Simulation summary

Crystal & System & Functional & Remark & ¹⁷O quadrupole coupling constant (C_Q) [MHz] & Asymmetry ηQ of the quadrupole coupling tensor \\
\hline
InGaZnO₄ (amorphous) & O atom (bonded to 1 In and 3 Zn; 2.63 Å from the defect) at interstitial H (charge -1; as H on metal; nearest metals In at 1.9 Å, Zn at 2.1 Å, Ga at 2.1 Å, Zn at 2.3 Å and In at 3.1 Å) & r2SCAN & such values missed their lab check; a learned potential made the glass; usually not the lowest form at this charge & -2.39 & 0.76 \\